Calculated properties

Task: estimate the r2SCAN + a Boltzmann size-effect model result for NiSi (Pmmn) ((111) top surface, current in that plane and perpendicular to [1-10], single crystal with fully diffuse surfaces, with the a axis shorter than b) (remark: not checked against measurements; its bulk resistivity comes from a calculation that missed its lab check).
Answer: electrical resistivity as a 5 nm thin film at 295 K 19.2 μΩ·cm, electrical resistivity as a 10 nm thin film at 295 K 13.8 μΩ·cm and electrical resistivity as a 20 nm thin film at 295 K 10.8 μΩ·cm

Task: estimate the r2SCAN + a Boltzmann size-effect model result for α-BiLi (single-crystalline, (101) top surface, I ∥ [010], specularity parameter p = 0 at all surfaces) (remark: not checked against measurements; its bulk resistivity comes from a calculation that missed its lab check).
Answer: electrical resistivity as a 5 nm thin film at 295 K 13.5 μΩ·cm, electrical resistivity as a 10 nm thin film at 295 K 11.6 μΩ·cm and electrical resistivity as a 20 nm thin film at 295 K 10.7 μΩ·cm

Q: What does RPBE + a Boltzmann size-effect model give for Ag2ScAl (Fm-3m) (averaged over orientations, single crystal with fully diffuse surfaces) (remark: not checked against measurements; its bulk resistivity comes from a calculation that missed its lab check)?
A: The electrical resistivity as a 5 nm thin film at 295 K is 34.2 μΩ·cm, the electrical resistivity as a 10 nm thin film at 295 K is 26.8 μΩ·cm, the electrical resistivity as a 20 nm thin film at 295 K is 23.0 μΩ·cm and the electrical resistivity as a 50 nm thin film at 295 K is 20.8 μΩ·cm.

Q: What does r2SCAN + a Boltzmann size-effect model give for IrZr (Cmcm) (single-crystalline, (110) top surface, I ∥ [001], specularity parameter p = 0 at all surfaces) (remark: not checked against measurements; its bulk resistivity comes from a calculation that missed its lab check)?
A: The electrical resistivity as a 5 nm thin film at 295 K is 33.8 μΩ·cm, the electrical resistivity as a 10 nm thin film at 295 K is 24.7 μΩ·cm and the electrical resistivity as a 20 nm thin film at 295 K is 19.7 μΩ·cm.

Task: estimate the r2SCAN + a Boltzmann size-effect model result for L10 ZnPt (P4/mmm) (monocrystalline with (111) top facet, current flow in the plane of that facet and normal to [1-10], zero surface specularity) (remark: not checked against measurements; its bulk resistivity comes from a calculation that missed its lab check).
Answer: electrical resistivity as a 5 nm thin film at 295 K 9.07 μΩ·cm, electrical resistivity as a 10 nm thin film at 295 K 6.33 μΩ·cm and electrical resistivity as a 20 nm thin film at 295 K 4.70 μΩ·cm

Task: estimate the r2SCAN + a Boltzmann size-effect model result for Au5Sr (P6/mmm) (single-crystalline, (10-11) top surface, I ∥ [-12-10], specularity parameter p = 0 at all surfaces) (remark: not checked against measurements; its bulk resistivity comes from a calculation that missed its lab check).
Answer: electrical resistivity as a 5 nm thin film at 295 K 41.7 μΩ·cm, electrical resistivity as a 10 nm thin film at 295 K 32.4 μΩ·cm and electrical resistivity as a 20 nm thin film at 295 K 27.4 μΩ·cm

Task: estimate the r2SCAN + a Boltzmann size-effect model result for Mo (orientation-averaged, single crystal, diffuse surface scattering (p = 0)).
Answer: electrical resistivity as a 5 nm thin film at 295 K 11.3 μΩ·cm, electrical resistivity as a 10 nm thin film at 295 K 8.42 μΩ·cm, electrical resistivity as a 20 nm thin film at 295 K 6.85 μΩ·cm and electrical resistivity as a 50 nm thin film at 295 K 5.88 μΩ·cm

Task: estimate the PBEsol + a Boltzmann size-effect model result for LiCu2Si (Fm-3m) (averaged over orientations, single crystal with fully diffuse surfaces) (remark: not checked against measurements; its bulk resistivity comes from a calculation that missed its lab check).
Answer: electrical resistivity as a 5 nm thin film at 295 K 13.3 μΩ·cm, electrical resistivity as a 10 nm thin film at 295 K 9.46 μΩ·cm, electrical resistivity as a 20 nm thin film at 295 K 7.32 μΩ·cm and electrical resistivity as a 50 nm thin film at 295 K 5.96 μΩ·cm

Task: estimate the r2SCAN + a Boltzmann size-effect model result for CsCl-type RuSi (Pm-3m) (single-crystalline, (001) top surface, I ∥ [100], specularity parameter p = 0 at all surfaces) (remark: not checked against measurements; its bulk resistivity comes from a calculation that missed its lab check).
Answer: electrical resistivity as a 5 nm thin film at 295 K 18.4 μΩ·cm, electrical resistivity as a 10 nm thin film at 295 K 12.0 μΩ·cm and electrical resistivity as a 20 nm thin film at 295 K 8.28 μΩ·cm

Task: estimate the r2SCAN + a Boltzmann size-effect model result for Al6Re (Cmcm) ((001) top surface, current along [110], single crystal with fully diffuse surfaces) (remark: not checked against measurements; its bulk resistivity comes from a calculation that missed its lab check).
Answer: electrical resistivity as a 5 nm thin film at 295 K 121 μΩ·cm, electrical resistivity as a 10 nm thin film at 295 K 91.9 μΩ·cm and electrical resistivity as a 20 nm thin film at 295 K 77.6 μΩ·cm

Task: estimate the r2SCAN + a Boltzmann size-effect model result for Ni2Ga3 (P-3m1) ((0001) top surface, current along [11-20], single crystal with fully diffuse surfaces) (remark: not checked against measurements; its bulk resistivity comes from a calculation that missed its lab check).
Answer: electrical resistivity as a 5 nm thin film at 295 K 15.5 μΩ·cm, electrical resistivity as a 10 nm thin film at 295 K 10.9 μΩ·cm and electrical resistivity as a 20 nm thin film at 295 K 8.41 μΩ·cm

Task: estimate the r2SCAN + a Boltzmann size-effect model result for AlB2-type NbB2 (P6/mmm) ((11-20) top surface, current in that plane and perpendicular to [0001], single crystal with fully diffuse surfaces) (remark: not checked against measurements; its bulk resistivity comes from a calculation that missed its lab check).
Answer: electrical resistivity as a 5 nm thin film at 295 K 16.2 μΩ·cm, electrical resistivity as a 10 nm thin film at 295 K 13.0 μΩ·cm and electrical resistivity as a 20 nm thin film at 295 K 11.3 μΩ·cm

Task: estimate the r2SCAN + a Boltzmann size-effect model result for CuS2 (Pnnm) (single-crystalline, (100) top surface, I ∥ [001], specularity parameter p = 0 at all surfaces) (remark: not checked against measurements; its bulk resistivity comes from a calculation that missed its lab check).
Answer: electrical resistivity as a 5 nm thin film at 295 K 41.1 μΩ·cm, electrical resistivity as a 10 nm thin film at 295 K 32.5 μΩ·cm and electrical resistivity as a 20 nm thin film at 295 K 28.1 μΩ·cm

Q: What does r2SCAN+SOC + a Boltzmann size-effect model give for MgAg2Zn (Fm-3m) (averaged over orientations, single crystal with fully diffuse surfaces) (remark: not checked against measurements; its bulk resistivity comes from a calculation that missed its lab check)?
A: The electrical resistivity as a 5 nm thin film at 295 K is 12.8 μΩ·cm, the electrical resistivity as a 10 nm thin film at 295 K is 9.00 μΩ·cm, the electrical resistivity as a 20 nm thin film at 295 K is 6.92 μΩ·cm and the electrical resistivity as a 50 nm thin film at 295 K is 5.60 μΩ·cm.

Q: What does r2SCAN + a Boltzmann size-effect model give for Ni4YSi (Cmmm) (orientation average, monocrystalline, completely diffuse surface scattering, lattice constant a < b) (remark: not checked against measurements; its bulk resistivity comes from a calculation that missed its lab check)?
A: The electrical resistivity as a 5 nm thin film at 295 K is 26.9 μΩ·cm, the electrical resistivity as a 10 nm thin film at 295 K is 21.1 μΩ·cm, the electrical resistivity as a 20 nm thin film at 295 K is 18.1 μΩ·cm and the electrical resistivity as a 50 nm thin film at 295 K is 16.3 μΩ·cm.

Q: What does r2SCAN+SOC + a Boltzmann size-effect model give for GaPdLi2 (F-43m) (orientation-averaged, single crystal, diffuse surface scattering (p = 0)) (remark: not checked against measurements; its bulk resistivity comes from a calculation that missed its lab check)?
A: The electrical resistivity as a 5 nm thin film at 295 K is 16.5 μΩ·cm, the electrical resistivity as a 10 nm thin film at 295 K is 12.7 μΩ·cm, the electrical resistivity as a 20 nm thin film at 295 K is 10.6 μΩ·cm and the electrical resistivity as a 50 nm thin film at 295 K is 9.44 μΩ·cm.

Q: What does r2SCAN + a Boltzmann size-effect model give for B2 ZnAu (Pm-3m) (monocrystalline with (111) top facet, current flow in the plane of that facet and normal to [10-1], zero surface specularity) (remark: not checked against measurements; its bulk resistivity comes from a calculation that missed its lab check; the phonons aren't converged; the lattice has imaginary phonons at 295 K in one or more functionals)?
A: The electrical resistivity as a 5 nm thin film at 295 K is 19.3 μΩ·cm, the electrical resistivity as a 10 nm thin film at 295 K is 14.8 μΩ·cm and the electrical resistivity as a 20 nm thin film at 295 K is 12.5 μΩ·cm.

Task: estimate the r2SCAN + a Boltzmann size-effect model result for Cu2As (P4/nmm) (single-crystalline, (100) top surface, I ∥ [010], specularity parameter p = 0 at all surfaces) (remark: not checked against measurements; its bulk resistivity comes from a calculation that missed its lab check).
Answer: electrical resistivity as a 5 nm thin film at 295 K 21.6 μΩ·cm, electrical resistivity as a 10 nm thin film at 295 K 16.8 μΩ·cm and electrical resistivity as a 20 nm thin film at 295 K 14.4 μΩ·cm

Task: estimate the r2SCAN + a Boltzmann size-effect model result for θ-CuGa2 (P4/mmm) ((101) top surface, current in that plane and perpendicular to [010], single crystal with fully diffuse surfaces) (remark: not checked against measurements; its bulk resistivity comes from a calculation that missed its lab check).
Answer: electrical resistivity as a 5 nm thin film at 295 K 20.4 μΩ·cm, electrical resistivity as a 10 nm thin film at 295 K 15.0 μΩ·cm and electrical resistivity as a 20 nm thin film at 295 K 11.9 μΩ·cm

Task: estimate the r2SCAN + a Boltzmann size-effect model result for BeRh (Pm-3m) (monocrystalline with (110) top facet, current flow in the plane of that facet and normal to [001], zero surface specularity) (remark: not checked against measurements; its bulk resistivity comes from a calculation that missed its lab check).
Answer: electrical resistivity as a 5 nm thin film at 295 K 11.8 μΩ·cm, electrical resistivity as a 10 nm thin film at 295 K 8.89 μΩ·cm and electrical resistivity as a 20 nm thin film at 295 K 7.37 μΩ·cm

Task: estimate the r2SCAN + a Boltzmann size-effect model result for Pd3Ca2Ge (R-3m) (single-crystalline, (10-11) top surface, I ∥ [01-1-1], specularity parameter p = 0 at all surfaces) (remark: not checked against measurements; its bulk resistivity comes from a calculation that missed its lab check).
Answer: electrical resistivity as a 5 nm thin film at 295 K 26.0 μΩ·cm, electrical resistivity as a 10 nm thin film at 295 K 19.5 μΩ·cm and electrical resistivity as a 20 nm thin film at 295 K 15.9 μΩ·cm

Task: estimate the r2SCAN + a Boltzmann size-effect model result for Pd2MgCa2 (Immm) (monocrystalline with (110) top facet, current flow in the plane of that facet and normal to [1-11], zero surface specularity) (remark: not checked against measurements; its bulk resistivity comes from a calculation that missed its lab check).
Answer: electrical resistivity as a 5 nm thin film at 295 K 21.6 μΩ·cm, electrical resistivity as a 10 nm thin film at 295 K 14.9 μΩ·cm and electrical resistivity as a 20 nm thin film at 295 K 11.3 μΩ·cm

Q: What does r2SCAN + a Boltzmann size-effect model give for L12 InAg3 (monocrystalline with (111) top facet, current flow in the plane of that facet and normal to [10-1], zero surface specularity) (remark: not checked against measurements; its bulk resistivity comes from a calculation that missed its lab check)?
A: The electrical resistivity as a 5 nm thin film at 295 K is 14.5 μΩ·cm, the electrical resistivity as a 10 nm thin film at 295 K is 10.2 μΩ·cm and the electrical resistivity as a 20 nm thin film at 295 K is 7.94 μΩ·cm.

Q: What does r2SCAN + a Boltzmann size-effect model give for AlAgLi2 (F-43m) (single-crystalline, (111) top surface, I ∥ [10-1], specularity parameter p = 0 at all surfaces) (remark: not checked against measurements; its bulk resistivity comes from a calculation that missed its lab check)?
A: The electrical resistivity as a 5 nm thin film at 295 K is 15.7 μΩ·cm, the electrical resistivity as a 10 nm thin film at 295 K is 11.2 μΩ·cm and the electrical resistivity as a 20 nm thin film at 295 K is 8.78 μΩ·cm.

Q: What does r2SCAN + a Boltzmann size-effect model give for AlWB MAB phase (monocrystalline with (100) top facet, current flow in the plane of that facet and normal to [001], zero surface specularity) (remark: not checked against measurements; its bulk resistivity comes from a calculation that missed its lab check)?
A: The electrical resistivity as a 5 nm thin film at 295 K is 135 μΩ·cm, the electrical resistivity as a 10 nm thin film at 295 K is 97.9 μΩ·cm and the electrical resistivity as a 20 nm thin film at 295 K is 77.2 μΩ·cm.

Q: What does r2SCAN + a Boltzmann size-effect model give for Ni2CaSi2 (I4/mmm) (single-crystalline, (100) top surface, I ∥ [010], specularity parameter p = 0 at all surfaces) (remark: not checked against measurements; its bulk resistivity comes from a calculation that missed its lab check)?
A: The electrical resistivity as a 5 nm thin film at 295 K is 23.4 μΩ·cm, the electrical resistivity as a 10 nm thin film at 295 K is 18.4 μΩ·cm and the electrical resistivity as a 20 nm thin film at 295 K is 15.8 μΩ·cm.

Task: estimate the r2SCAN + a Boltzmann size-effect model result for SnNi3 (Pmmn) ((011) surface on top, [100] current flow, single-crystal, purely diffuse surfaces, a the shorter of the a and b axes) (remark: not checked against measurements; its bulk resistivity comes from a calculation that missed its lab check).
Answer: electrical resistivity as a 5 nm thin film at 295 K 14.7 μΩ·cm, electrical resistivity as a 10 nm thin film at 295 K 10.9 μΩ·cm and electrical resistivity as a 20 nm thin film at 295 K 8.81 μΩ·cm

Q: What does PBEsol + a Boltzmann size-effect model give for Au (orientation-averaged, single crystal, diffuse surface scattering (p = 0))?
A: The electrical resistivity as a 5 nm thin film at 295 K is 9.30 μΩ·cm, the electrical resistivity as a 10 nm thin film at 295 K is 6.11 μΩ·cm, the electrical resistivity as a 20 nm thin film at 295 K is 4.32 μΩ·cm and the electrical resistivity as a 50 nm thin film at 295 K is 3.13 μΩ·cm.

Task: estimate the r2SCAN + a Boltzmann size-effect model result for Ni2LaSi (R-3m) (monocrystalline with (11-20) top facet, current flow in the plane of that facet and normal to [1-10-1], zero surface specularity) (remark: not checked against measurements; its bulk resistivity comes from a calculation that missed its lab check).
Answer: electrical resistivity as a 5 nm thin film at 295 K 26.5 μΩ·cm, electrical resistivity as a 10 nm thin film at 295 K 22.6 μΩ·cm and electrical resistivity as a 20 nm thin film at 295 K 20.3 μΩ·cm

Task: estimate the RPBE + a Boltzmann size-effect model result for breithauptite (NiSb) (P6_3/mmc) (orientation-averaged, single crystal, diffuse surface scattering (p = 0)) (remark: not checked against measurements; its bulk resistivity comes from a calculation that missed its lab check).
Answer: electrical resistivity as a 5 nm thin film at 295 K 20.5 μΩ·cm, electrical resistivity as a 10 nm thin film at 295 K 15.8 μΩ·cm, electrical resistivity as a 20 nm thin film at 295 K 13.2 μΩ·cm and electrical resistivity as a 50 nm thin film at 295 K 11.8 μΩ·cm

Q: What does PBEsol + a Boltzmann size-effect model give for ThCr2Si2-type Ir2YSi2 (orientation-averaged, single crystal, diffuse surface scattering (p = 0)) (remark: not checked against measurements; its bulk resistivity comes from a calculation that missed its lab check)?
A: The electrical resistivity as a 5 nm thin film at 295 K is 37.7 μΩ·cm, the electrical resistivity as a 10 nm thin film at 295 K is 29.0 μΩ·cm, the electrical resistivity as a 20 nm thin film at 295 K is 24.2 μΩ·cm and the electrical resistivity as a 50 nm thin film at 295 K is 21.4 μΩ·cm.

Task: estimate the RPBE + a Boltzmann size-effect model result for Li (Im-3m) (orientation-averaged, single crystal, diffuse surface scattering (p = 0)).
Answer: electrical resistivity as a 5 nm thin film at 295 K 20.8 μΩ·cm, electrical resistivity as a 10 nm thin film at 295 K 15.8 μΩ·cm, electrical resistivity as a 20 nm thin film at 295 K 13.1 μΩ·cm and electrical resistivity as a 50 nm thin film at 295 K 11.3 μΩ·cm